Crystal, Symmetry, Method, Remark, Result
TaNbMo2, P2/m, MACE-MPA-0 (machine-learned potential), without LO-TO splitting, highest Γ-point phonon frequency 220 cm-1
L12 PdCu₃, #221, GGA-PBEsol, doubtful, mean Fermi speed 6.178 10⁵ m/s
Zn₄Se₃S, #215, Stillinger-Weber (force field), -, ZnSe–ZnS mixing energy (F4̄3m endmembers as reference) 5.828 meV per atom
GaAlN₂, #129, TPSS, -, atomic volume 9.0 A^3/atom